| crystal | symmetry | method | average nearest-neighbor distance at the 6-coordinate Sn site [Å] |
|---|---|---|---|
| ordered SnS1.25Se0.75 | No. 6 | PBE+D3(BJ) | 2.639 |
| SnSe2O6 | No. 14 | DFT (PBE) | 2.086 |
| ordered Sn0.75Si0.25Se2 | No. 12 | DFT (PBEsol) | 2.726 |
| Ba2SnRuO6 | No. 12 | DFT (PBE) | 2.144 |